Relaxed structures from a DFT study of these cases:
- the reaction Hf(Me2amd)2* + F* + H(Me2amd)(g) → Hf(Me2amd)3* + HF(g) (Me2amd = N,N'-dimethylacetamidinate) at the added Hf atom (originally bonded to 6 F) on HfF4(100) with one added HfF4 unit
- the reaction Hf(Me2amd)3* + F* → HfF(Me2amd)3(g) (Me2amd = N,N'-dimethylacetamidinate) at the added Hf atom (originally bonded to 6 F) on HfF4(100) with one added HfF4 unit
- the reaction Hf* + 4 F* → HfF4(g) at the added Hf atom (originally bonded to 6 F) on HfF4(100) with one added HfF4 unit
- the reaction Hf* + 4 F* + 3 H(Me2amd)(g) → HfF(Me2amd)3(g) + 3 HF(g) (Me2amd = N,N'-dimethylacetamidinate) at the added Hf atom (originally bonded to 6 F) on HfF4(100) with one added HfF4 unit
- the etch reaction HfF4(s) + 3 H(Me2amd)(g) → HfF(Me2amd)3(g) + 3 HF(g) (Me2amd = N,N'-dimethylacetamidinate) of bulk HfF4 (C2/c)
- the added Hf atom (originally bonded to 6 F) carrying 2 Me2amd (the surface has 2 F fewer; Me2amd = N,N'-dimethylacetamidinate) on HfF4(100) with one added HfF4 unit
- the added Hf atom (originally bonded to 6 F) carrying 3 Me2amd (the surface has 3 F fewer; Me2amd = N,N'-dimethylacetamidinate) on HfF4(100) with one added HfF4 unit

They can include metastable forms and reference structures, such as a clean host or a free molecule. Learned potentials proposed many of the starting structures, and made any amorphous part.

A slab (C12F129H27Hf33N6), relaxed in r2SCAN+rVV10 with the first 54 atoms held:
207
Lattice="12.5099 0 0 -3.1301 12.1119 0 0 0 35" pbc="T T F"
F 6.862 3.337 6
F -0.847 4.198 6.009
F -0.958 9.393 6
F 3.844 10.254 6.009
F 12.185 1.041 6.611
F 3.534 3.062 6.595
F 4.365 7.097 6.611
F 8.224 9.118 6.595
F 9.27 5.714 6.898
F 1.45 11.769 6.898
F 7.005 0.626 7.086
F -0.815 6.682 7.086
F 9.272 3.13 7.294
F 1.452 9.186 7.294
Hf 7.364 2.529 7.61
Hf 10.753 4.718 7.566
Hf -0.456 8.585 7.61
Hf 2.933 10.774 7.566
F 1.586 2.205 8.095
F 6.276 8.261 8.095
F 4.196 5.037 8.199
F 8.885 11.093 8.199
F 5.468 2.561 8.308
F 10.158 8.617 8.308
F 11.482 2.902 8.389
F 3.661 8.958 8.389
Hf -0.117 1.059 8.47
Hf 3.429 3.119 8.461
Hf 4.573 7.115 8.47
Hf 8.118 9.175 8.461
F 7.421 4.031 8.985
F -0.319 5.206 9.028
F -0.399 10.087 8.985
F 4.371 11.262 9.028
F 1.973 4.347 9.243
F 6.662 10.404 9.243
F 10.512 0.708 9.254
F 3.602 1.217 9.28
F 8.157 1.512 9.276
F 6.129 6.044 9.302
F 2.691 6.764 9.254
F 8.292 7.274 9.28
F 0.337 7.568 9.277
F -1.691 12.1 9.302
F 9.638 5.04 9.384
F 1.818 11.096 9.384
F 0.243 1.979 10.409
F 4.248 3.604 10.396
Hf 7.881 5.522 10.368
Hf 1.084 5.927 10.354
F 4.932 8.034 10.409
F 8.938 9.661 10.396
Hf 0.06 11.578 10.368
Hf 5.774 11.983 10.354
F 7.162 0.313 11.425
F 8.654 3.904 11.449
F 6.285 4.601 11.414
F 2.784 5.404 11.406
F -0.663 6.356 11.418
F 5.288 10.257 11.444
F -1.531 10.654 11.41
F 7.458 11.452 11.424
F 4.674 0.391 11.499
F 2.293 0.925 11.514
F 9.438 1.515 11.513
F 0.616 4.205 11.461
F 9.352 6.449 11.507
F 6.977 6.979 11.517
F 1.617 7.567 11.524
F 0.842 9.976 11.48
F -0.001 0.386 12.325
Hf 0.916 2.267 12.334
Hf 4.382 4.43 12.309
F 4.696 6.449 12.349
Hf 5.603 8.334 12.331
Hf 9.08 10.482 12.315
F 2.783 3.084 12.367
F 7.472 9.14 12.357
F 5.168 2.573 12.742
F 11.427 2.571 12.717
F 3.601 8.618 12.726
F 9.855 8.625 12.736
F 10.334 4.753 13.043
Hf 5.956 0.71 13.119
F 7.55 2.068 13.122
Hf 9.427 2.87 13.11
Hf 10.656 6.768 13.113
F -0.271 8.121 13.083
Hf 1.608 8.922 13.139
F 2.521 10.804 13.085
F 0.905 3.606 13.949
F 5.686 4.77 13.922
F 5.584 9.686 13.921
F -2.109 10.821 13.923
F 4.018 0.507 13.969
F 9.744 0.983 14.015
F 1.589 1.206 14.013
F 8.073 4.206 13.982
F 3.161 4.927 13.957
F -0.243 5.765 13.983
F 8.732 6.586 14.007
F 1.876 7.037 14.044
F 6.321 7.285 14.023
F 7.877 10.952 13.977
F 4.464 11.854 13.963
F 0.283 10.216 14.069
F 10.15 3.231 15.02
F -1.724 7.537 15.042
F 6.048 1.447 15.071
Hf 1.43 5.242 15.097
Hf 7.158 5.691 15.071
F 2.392 9.25 15.066
Hf 6.137 11.332 15.081
Hf -0.661 11.765 15.114
F 2.434 3.675 16.047
F 6.961 9.683 16.044
F 5.387 6.054 16.125
F 8.329 0.808 16.159
F 6.691 3.907 16.165
F -0.146 4.365 16.183
F 8.879 5.194 16.19
F 0.497 6.802 16.193
F -1.057 9.979 16.224
F 4.518 10.507 16.156
F 1.115 11.299 16.21
F -2.426 12.045 16.196
F 2.819 1.235 16.308
F 2.805 6.111 16.39
F 7.532 7.218 16.415
F 7.491 12.065 16.42
Hf 6.877 2.017 16.971
Hf 10.453 4.089 16.959
Hf -0.938 8.061 16.973
Hf 2.649 10.183 16.967
F 11.293 2.22 17.059
F 9.573 8.475 17.143
F 4.849 2.358 17.222
F 3.707 8.354 17.164
F 8.742 2.948 17.284
F 10.868 6.111 17.293
F 0.983 8.96 17.276
F 6.236 0.077 17.397
Hf 4.209 6.5 17.794
Hf 12.07 0.464 17.869
F 1.011 1.979 17.942
Hf 2.907 2.76 17.919
Hf 7.563 8.74 17.861
F 4.293 4.52 18.092
F 8.567 10.54 18.102
F 1.811 4.352 18.323
F 5.979 7.221 18.367
F 6.104 9.781 18.532
F 3.275 0.842 18.758
F 6.852 2.274 18.849
F 10.603 4.051 18.845
F 2.764 10.084 18.847
F -0.929 8.127 18.861
F 10.796 0.782 19.239
F -2.157 11.964 19.16
F 3.379 6.751 19.479
F 8.265 8.067 19.495
H 5.978 0.117 19.931
N 2.971 2.874 20.226
H 5.05 3.154 20.254
H 0.575 8.79 20.482
H 4.131 4.637 20.562
Hf 2.432 0.579 20.726
C 4.165 3.561 20.742
N 0.905 2.279 20.828
C 1.772 3.25 20.794
H 11.57 3.299 20.798
H 1.664 10.12 20.82
C 5.952 0.37 20.986
H 2.225 5.34 20.967
H 6.621 1.225 21.13
H 0.51 4.921 21.094
C 0.749 9.639 21.147
N -0.33 10.603 21.11
H 8.216 11.466 21.128
H 9.722 8.642 21.165
H 11.496 1.62 21.292
N 4.594 0.682 21.368
C -0.423 2.524 21.367
C 1.522 4.607 21.352
H 3.229 11.63 21.542
C -1.547 10.319 21.596
H 4.266 3.389 21.817
H -1.197 8.216 21.786
N -2.279 11.406 21.759
C -2.013 8.926 21.881
C 8.816 11.312 22.032
H 0.911 9.256 22.163
H -0.373 2.834 22.417
H 1.59 4.58 22.444
H 8.541 10.34 22.445
C 4.26 0.867 22.625
N 2.954 1.137 22.761
H 8.523 12.075 22.756
H 10.071 8.853 22.883
H 6.168 1.221 23.516
C 5.218 0.749 23.768
H 1.23 1.358 23.874
C 2.292 1.174 24.039
H 2.296 11.806 23.965
H 2.373 0.227 24.588
H 4.82 1.195 24.677
H 2.672 1.975 24.685

A slab (C12F129H27Hf33N6), relaxed in r2SCAN+rVV10 with the first 54 atoms held:
207
Lattice="12.5099 0 0 -3.1301 12.1119 0 0 0 35" pbc="T T F"
F 6.862 3.337 6
F -0.847 4.198 6.009
F -0.958 9.393 6
F 3.844 10.254 6.009
F 12.185 1.041 6.611
F 3.534 3.062 6.595
F 4.365 7.097 6.611
F 8.224 9.118 6.595
F 9.27 5.714 6.898
F 1.45 11.769 6.898
F 7.005 0.626 7.086
F -0.815 6.682 7.086
F 9.272 3.13 7.294
F 1.452 9.186 7.294
Hf 7.364 2.529 7.61
Hf 10.753 4.718 7.566
Hf -0.456 8.585 7.61
Hf 2.933 10.774 7.566
F 1.586 2.205 8.095
F 6.276 8.261 8.095
F 4.196 5.037 8.199
F 8.885 11.093 8.199
F 5.468 2.561 8.308
F 10.158 8.617 8.308
F 11.482 2.902 8.389
F 3.661 8.958 8.389
Hf -0.117 1.059 8.47
Hf 3.429 3.119 8.461
Hf 4.573 7.115 8.47
Hf 8.118 9.175 8.461
F 7.421 4.031 8.985
F -0.319 5.206 9.028
F -0.399 10.087 8.985
F 4.371 11.262 9.028
F 1.973 4.347 9.243
F 6.662 10.404 9.243
F 10.512 0.708 9.254
F 3.602 1.217 9.28
F 8.157 1.512 9.276
F 6.129 6.044 9.302
F 2.691 6.764 9.254
F 8.292 7.274 9.28
F 0.337 7.568 9.277
F -1.691 12.1 9.302
F 9.638 5.04 9.384
F 1.818 11.096 9.384
F 0.243 1.979 10.409
F 4.248 3.604 10.396
Hf 7.881 5.522 10.368
Hf 1.084 5.927 10.354
F 4.932 8.034 10.409
F 8.938 9.661 10.396
Hf 0.06 11.578 10.368
Hf 5.774 11.983 10.354
F 7.152 0.323 11.406
F 0.611 4.202 11.449
F 6.288 4.601 11.422
F 2.781 5.402 11.412
F -0.667 6.352 11.414
F -1.534 10.648 11.408
F 7.468 11.458 11.416
F 4.668 0.4 11.495
F 2.285 0.912 11.523
F 9.426 1.509 11.53
F 8.663 3.91 11.46
F 9.347 6.442 11.516
F 6.977 6.98 11.521
F 1.625 7.574 11.502
F 0.844 9.979 11.466
F 5.298 10.262 11.455
F 0.003 0.389 12.348
Hf 0.913 2.274 12.335
F 2.784 3.074 12.346
Hf 4.383 4.427 12.313
F 4.69 6.447 12.348
Hf 5.605 8.324 12.336
Hf 9.079 10.483 12.306
F 7.471 9.142 12.364
F 11.419 2.573 12.711
F 3.606 8.635 12.703
F 9.848 8.627 12.74
F 5.169 2.575 12.753
Hf 5.96 0.709 13.105
F 7.552 2.073 13.136
Hf 9.427 2.88 13.131
F 10.344 4.753 13.076
Hf 10.653 6.77 13.119
F -0.272 8.126 13.053
Hf 1.61 8.917 13.117
F 2.509 10.812 13.08
F 0.89 3.62 13.926
F 5.676 4.777 13.949
F 5.597 9.661 13.94
F -2.111 10.814 13.916
F 4.501 11.829 13.888
F 4.001 0.511 13.96
F 9.763 0.991 14.023
F 1.61 1.223 14.031
F 8.087 4.224 13.997
F 3.162 4.884 13.951
F -0.225 5.794 13.961
F 8.739 6.589 14.037
F 1.9 7.037 14.001
F 6.29 7.264 14.047
F 0.264 10.209 14.037
F 7.88 10.967 13.974
F -1.689 7.546 15.038
F 2.376 9.252 15.027
Hf 6.125 11.337 15.048
F 6.061 1.369 15.052
F 10.161 3.207 15.066
Hf 1.441 5.269 15.086
Hf 7.142 5.69 15.117
Hf -0.657 11.738 15.077
F 7.026 9.752 16.047
F 8.316 0.8 16.11
F 2.27 3.639 16.06
F 6.772 3.851 16.135
F 4.544 10.515 16.144
F -2.451 12.102 16.122
F -0.186 4.425 16.157
F 8.883 5.2 16.242
F 0.532 6.819 16.195
F -1.08 10.005 16.226
F 1.123 11.277 16.166
F 5.445 5.948 16.315
F 2.884 6.048 16.302
F 2.834 1.152 16.409
F 7.541 7.246 16.391
F 10.571 0.022 16.467
Hf 2.664 10.146 16.949
Hf 6.879 1.987 16.979
Hf 10.456 4.118 16.994
Hf -0.916 8.069 16.975
F 3.71 8.354 17.041
F 4.879 2.41 17.075
F 9.578 8.457 17.073
F 11.505 2.287 17.181
F 0.967 8.985 17.243
F 8.803 2.883 17.304
F 10.89 6.136 17.339
F 6.224 0.049 17.376
Hf 12.036 0.439 17.816
Hf 7.626 8.793 17.839
Hf 2.904 2.668 17.853
Hf 4.151 6.529 17.919
F 3.931 4.477 18.061
F 8.942 10.566 18.106
F 5.867 7.707 18.176
F 1.294 1.189 18.364
F 1.48 3.737 18.566
F 6.513 10.164 18.609
F 2.501 6.884 18.794
F 2.755 10.05 18.831
F 6.849 2.193 18.853
F 10.562 4.073 18.873
F -0.947 8.245 18.854
F 3.661 1.918 19.418
F 8.328 7.995 19.408
F 11.199 0.672 19.487
F 4.813 6.102 19.781
H 0.342 5.06 20.515
H 0.051 6.802 20.625
H 1.495 8.85 20.637
H 5.31 10.561 20.749
H 1.609 3.516 20.987
H 3.666 10.024 21.002
H 5.969 3.293 21.06
H 7.419 10.097 21.073
C 0.441 5.935 21.154
H 3.272 3.167 21.442
C 4.663 10.001 21.428
C 1.868 6.141 21.547
H 8.717 6.948 21.566
N 5.098 8.626 21.568
C 2.403 3.771 21.692
N 2.76 5.165 21.659
C 1.615 8.537 21.68
N 6.627 7.06 21.832
N 2.413 7.336 21.806
C 6.399 8.359 21.771
H 7.894 5.43 21.9
Hf 4.469 6.534 21.873
C 7.424 9.434 21.94
H -0.177 5.773 22.043
C 5.97 3.335 22.148
C 7.912 6.491 22.146
H 0.619 8.404 22.111
H 8.422 9.025 22.066
H 2.099 9.346 22.223
H 4.64 10.53 22.39
H 5.394 2.474 22.506
H 7.007 3.209 22.479
N 5.411 4.596 22.575
H 2.068 3.474 22.696
H 7.173 10.05 22.807
H 8.156 6.578 23.214
C 5.172 4.904 23.826
N 4.617 6.13 23.968
H 6.01 3.137 24.714
C 5.442 4.018 25.001
H 3.72 7.595 25.119
C 4.218 6.635 25.256
H 4.499 3.695 25.449
H 5.991 4.563 25.77
H 3.513 5.969 25.77
H 5.072 6.799 25.925

A slab (C12F129H27Hf33N6), relaxed in r2SCAN+rVV10 with the first 54 atoms held:
207
Lattice="12.5099 0 0 -3.1301 12.1119 0 0 0 35" pbc="T T F"
F 6.862 3.337 6
F -0.847 4.198 6.009
F -0.958 9.393 6
F 3.844 10.254 6.009
F 12.185 1.041 6.611
F 3.534 3.062 6.595
F 4.365 7.097 6.611
F 8.224 9.118 6.595
F 9.27 5.714 6.898
F 1.45 11.769 6.898
F 7.005 0.626 7.086
F -0.815 6.682 7.086
F 9.272 3.13 7.294
F 1.452 9.186 7.294
Hf 7.364 2.529 7.61
Hf 10.753 4.718 7.566
Hf -0.456 8.585 7.61
Hf 2.933 10.774 7.566
F 1.586 2.205 8.095
F 6.276 8.261 8.095
F 4.196 5.037 8.199
F 8.885 11.093 8.199
F 5.468 2.561 8.308
F 10.158 8.617 8.308
F 11.482 2.902 8.389
F 3.661 8.958 8.389
Hf -0.117 1.059 8.47
Hf 3.429 3.119 8.461
Hf 4.573 7.115 8.47
Hf 8.118 9.175 8.461
F 7.421 4.031 8.985
F -0.319 5.206 9.028
F -0.399 10.087 8.985
F 4.371 11.262 9.028
F 1.973 4.347 9.243
F 6.662 10.404 9.243
F 10.512 0.708 9.254
F 3.602 1.217 9.28
F 8.157 1.512 9.276
F 6.129 6.044 9.302
F 2.691 6.764 9.254
F 8.292 7.274 9.28
F 0.337 7.568 9.277
F -1.691 12.1 9.302
F 9.638 5.04 9.384
F 1.818 11.096 9.384
F 0.243 1.979 10.409
F 4.248 3.604 10.396
Hf 7.881 5.522 10.368
Hf 1.084 5.927 10.354
F 4.932 8.034 10.409
F 8.938 9.661 10.396
Hf 0.06 11.578 10.368
Hf 5.774 11.983 10.354
F 7.156 0.312 11.405
F 8.669 3.91 11.45
F 6.282 4.597 11.416
F 2.777 5.405 11.426
F -0.664 6.361 11.415
F 5.286 10.259 11.449
F -1.534 10.659 11.391
F 7.459 11.455 11.422
F 4.671 0.383 11.501
F 2.292 0.938 11.494
F 9.444 1.514 11.514
F 0.611 4.21 11.47
F 9.353 6.439 11.509
F 6.975 6.977 11.518
F 1.617 7.569 11.529
F 0.842 9.974 11.488
F -0.002 0.392 12.336
Hf 0.916 2.272 12.332
Hf 4.382 4.426 12.318
Hf 5.604 8.336 12.333
Hf 9.076 10.485 12.306
F 2.781 3.095 12.364
F 4.689 6.446 12.357
F 7.471 9.142 12.351
F 5.165 2.566 12.744
F 11.433 2.583 12.731
F 3.606 8.613 12.746
F 9.855 8.62 12.71
Hf 5.969 0.697 13.103
F 7.556 2.067 13.1
Hf 9.429 2.867 13.121
F 10.337 4.756 13.085
Hf 10.652 6.773 13.113
F -0.269 8.122 13.096
Hf 1.613 8.921 13.146
F 2.536 10.79 13.086
F 5.681 4.771 13.922
F 5.592 9.679 13.932
F -2.079 10.793 13.865
F 4.492 11.842 13.934
F 4.043 0.49 13.98
F 9.755 0.969 14.009
F 1.656 1.216 13.96
F 0.921 3.595 13.989
F 8.065 4.22 13.95
F 3.155 4.879 14.025
F -0.221 5.777 13.955
F 8.726 6.601 13.997
F 6.324 7.29 14.016
F 7.887 10.943 13.985
F 1.898 7.047 14.052
F 0.303 10.209 14.071
F 6.103 1.417 15.029
F -1.746 7.533 15.044
F 10.097 3.187 15.052
Hf 1.404 5.267 15.101
Hf 7.167 5.697 15.059
F 2.391 9.265 15.12
Hf 6.144 11.333 15.094
Hf -0.682 11.75 15.086
F 0.605 0.029 15.942
F 6.726 3.933 16.135
F 5.379 6.09 16.092
F 6.961 9.686 16.052
F 8.325 0.797 16.159
F -0.218 4.417 16.173
F 8.885 5.182 16.173
F 0.472 6.836 16.19
F -1.086 9.983 16.174
F 4.473 10.502 16.161
F 1.114 11.3 16.211
F 2.785 1.182 16.324
F 2.223 3.802 16.328
F 2.784 6.186 16.393
F 7.545 7.213 16.422
F 7.478 12.079 16.454
Hf 6.854 2.031 16.929
F 4.845 2.433 16.887
Hf 10.426 4.071 17.004
Hf -0.977 8.081 16.988
Hf 2.612 10.207 17.002
F 11.31 2.24 17.165
F 9.545 8.548 17.176
F 8.707 2.923 17.334
F 10.834 6.139 17.304
F 0.961 8.993 17.304
F 6.228 0.092 17.405
F 3.638 8.41 17.37
Hf 12.197 0.383 17.828
Hf 4.218 6.486 17.787
Hf 3.033 2.614 17.927
Hf 7.521 8.713 17.879
F 1.092 1.938 18.011
F 4.236 4.506 17.997
F 8.332 10.551 18.224
F 6.006 7.099 18.4
F 5.912 9.617 18.433
F -1.861 11.548 18.379
F 6.621 2.405 18.771
F 3.769 1.173 18.918
F 10.492 4.116 18.885
F -0.926 8.123 18.869
F 2.538 10.292 18.98
F 3.298 6.606 19.428
H 8.663 0.826 19.534
F 11.42 0.803 19.51
F 2.452 3.56 19.477
F 8.207 8.08 19.531
H 5.539 11.215 19.917
C 8.429 0.087 20.312
H 4.943 8.579 20.263
N 7.037 0.117 20.69
H 0.547 7.044 20.704
H -1.957 11.62 20.756
H 2.34 0.819 20.854
H -2.188 9.379 20.851
H 8.139 2.524 21.008
H 9.106 0.289 21.149
N 0.998 9.06 21.13
N 0.042 11.044 21.091
Hf 2.208 10.924 21.151
C 6.485 1.18 21.272
C 4.893 8.567 21.347
C -0.136 9.726 21.269
C -1.059 11.963 21.27
H 6.593 3.308 21.37
H 2.147 7.358 21.366
C 1.102 7.651 21.425
N 5.211 0.972 21.597
C 7.221 2.444 21.583
H 4.086 2.761 21.574
C -1.457 9.128 21.622
H 4.725 7.53 21.665
H -1.404 8.047 21.699
H 5.875 8.882 21.72
N 3.833 9.447 21.772
C 4.441 1.989 22.269
H -1.312 12.101 22.33
H 0.735 7.408 22.43
H 7.472 2.469 22.648
H -1.82 9.548 22.563
H 3.56 1.538 22.72
C 3.667 9.763 23.035
H 5.005 2.485 23.068
N 2.651 10.627 23.219
H 5.555 9.576 24.007
H 4.549 8.142 24.096
C 4.526 9.232 24.139
H 1.531 11.939 24.352
C 2.335 11.218 24.494
H 3.184 11.756 24.933
H 4.175 9.543 25.119
H 1.989 10.477 25.224

A slab (C12F129H27Hf33N6), relaxed in r2SCAN+rVV10 with the first 54 atoms held:
207
Lattice="12.5099 0 0 -3.1301 12.1119 0 0 0 35" pbc="T T F"
F 6.862 3.337 6
F -0.847 4.198 6.009
F -0.958 9.393 6
F 3.844 10.254 6.009
F 12.185 1.041 6.611
F 3.534 3.062 6.595
F 4.365 7.097 6.611
F 8.224 9.118 6.595
F 9.27 5.714 6.898
F 1.45 11.769 6.898
F 7.005 0.626 7.086
F -0.815 6.682 7.086
F 9.272 3.13 7.294
F 1.452 9.186 7.294
Hf 7.364 2.529 7.61
Hf 10.753 4.718 7.566
Hf -0.456 8.585 7.61
Hf 2.933 10.774 7.566
F 1.586 2.205 8.095
F 6.276 8.261 8.095
F 4.196 5.037 8.199
F 8.885 11.093 8.199
F 5.468 2.561 8.308
F 10.158 8.617 8.308
F 11.482 2.902 8.389
F 3.661 8.958 8.389
Hf -0.117 1.059 8.47
Hf 3.429 3.119 8.461
Hf 4.573 7.115 8.47
Hf 8.118 9.175 8.461
F 7.421 4.031 8.985
F -0.319 5.206 9.028
F -0.399 10.087 8.985
F 4.371 11.262 9.028
F 1.973 4.347 9.243
F 6.662 10.404 9.243
F 10.512 0.708 9.254
F 3.602 1.217 9.28
F 8.157 1.512 9.276
F 6.129 6.044 9.302
F 2.691 6.764 9.254
F 8.292 7.274 9.28
F 0.337 7.568 9.277
F -1.691 12.1 9.302
F 9.638 5.04 9.384
F 1.818 11.096 9.384
F 0.243 1.979 10.409
F 4.248 3.604 10.396
Hf 7.881 5.522 10.368
Hf 1.084 5.927 10.354
F 4.932 8.034 10.409
F 8.938 9.661 10.396
Hf 0.06 11.578 10.368
Hf 5.774 11.983 10.354
F 7.151 0.326 11.406
F 0.609 4.198 11.445
F 6.284 4.603 11.425
F 2.774 5.396 11.415
F -0.663 6.346 11.406
F -1.533 10.647 11.406
F 7.474 11.463 11.414
F 4.669 0.402 11.494
F 2.286 0.916 11.523
F 9.418 1.508 11.538
F 8.648 3.911 11.475
F 9.354 6.445 11.501
F 6.982 6.983 11.513
F 1.632 7.573 11.504
F 0.839 9.977 11.464
F 5.299 10.267 11.46
Hf 0.912 2.282 12.343
Hf 4.379 4.426 12.317
F 4.687 6.442 12.332
Hf 5.607 8.32 12.332
Hf 9.084 10.484 12.304
F 0.011 0.39 12.354
F 2.787 3.076 12.36
F 7.469 9.148 12.359
F 11.416 2.561 12.722
F 3.61 8.632 12.703
F 9.841 8.625 12.739
F 5.169 2.569 12.763
F -0.276 8.132 13.027
Hf 5.964 0.703 13.105
Hf 9.426 2.881 13.142
F 10.351 4.742 13.052
Hf 10.654 6.762 13.106
Hf 1.611 8.917 13.109
F 2.507 10.81 13.057
F 7.547 2.065 13.155
F 0.889 3.636 13.925
F 5.611 9.646 13.948
F -2.091 10.822 13.912
F 4.502 11.815 13.888
F 4.003 0.497 13.955
F 9.753 0.999 14.042
F 1.623 1.235 14.039
F 8.084 4.195 14.046
F 5.666 4.763 13.954
F 3.158 4.911 13.959
F -0.231 5.807 13.975
F 8.752 6.54 14.02
F 1.886 7.074 14.036
F 6.287 7.24 14.014
F 7.887 10.973 13.969
F 0.281 10.185 14.074
F -1.705 7.584 15.008
F 2.45 9.294 15.016
Hf 6.135 11.324 15.047
F 6.045 1.329 15.082
F 10.178 3.234 15.069
Hf 1.459 5.283 15.126
Hf 7.115 5.685 15.13
Hf -0.648 11.749 15.083
F 0.678 0.025 16.119
F 8.3 0.757 16.123
F 2.242 3.607 16.054
F 7.054 9.788 16.07
F 4.554 10.494 16.141
F 6.722 3.814 16.172
F -0.202 4.436 16.18
F 0.48 6.792 16.2
F 7.578 7.323 16.238
F -1.092 10.048 16.228
F 1.159 11.262 16.165
F 8.831 5.208 16.3
F 5.444 5.97 16.329
F 10.574 0.065 16.447
F 2.854 1.139 16.438
F 2.841 6.07 16.366
Hf -0.943 8.092 16.919
Hf 2.676 10.078 16.927
Hf 6.887 1.941 16.983
Hf 10.44 4.139 16.999
F 3.771 8.343 17.032
F 9.561 8.492 17.006
F 0.967 8.936 17.101
F 4.902 2.302 17.228
F 11.496 2.32 17.225
F 8.801 2.867 17.259
F 10.855 6.179 17.366
F 3.114 12.048 17.443
Hf 12.026 0.454 17.811
Hf 7.652 8.747 17.836
Hf 2.869 2.69 17.871
F 3.879 4.469 17.927
Hf 4.248 6.554 18.09
F 8.885 10.592 18.104
F 6.227 7.333 18.221
F 1.294 1.177 18.388
F 1.429 3.744 18.564
F 6.403 10.014 18.563
H 6.306 4.892 18.678
F -1.017 8.5 18.76
F 6.991 2.049 18.866
F 10.471 4.111 18.882
F 2.477 6.867 18.86
F 2.464 9.804 18.877
F 4.404 8.22 19.414
F 11.142 0.676 19.464
F 3.58 2.111 19.545
F 8.464 8.167 19.459
H 4.731 11.686 19.536
C 5.953 4.756 19.706
H 5.693 3.704 19.811
N 4.834 5.658 19.961
H 0.635 5.831 20.009
H 3.076 12.058 20.038
H -0.904 6.679 20.209
H 6.812 4.983 20.346
C 4.052 11.737 20.395
C 0.072 6.494 20.664
Hf 2.888 8.51 20.765
N 0.82 7.713 20.861
H -1.755 8.683 21.019
H 7.555 0.404 21.067
C 4.195 5.543 21.135
N 3.918 10.467 21.06
H 6.388 11.401 21.341
H 4.369 3.437 21.446
N 3.293 6.433 21.505
C 0.32 8.77 21.478
H 6.985 9.744 21.46
H 0.445 11.609 21.541
H -0.102 5.962 21.609
N 1.281 9.668 21.717
C 4.889 9.917 21.751
C -1.113 8.902 21.873
C 6.275 10.463 21.877
C 4.541 4.362 22.001
H 6.182 7.441 22.054
C 1.019 10.987 22.238
H 5.602 4.385 22.262
N 4.509 8.735 22.265
H -1.341 9.894 22.255
H 1.975 11.479 22.411
H -1.346 8.164 22.647
H 1.917 5.391 22.747
C 2.594 6.249 22.772
C 5.529 7.874 22.825
H 3.963 4.328 22.916
H 6.54 10.61 22.926
H 1.982 7.13 22.973
H 0.48 10.959 23.192
H 5.066 7.054 23.37
H 6.163 8.415 23.533
H 3.27 6.136 23.623
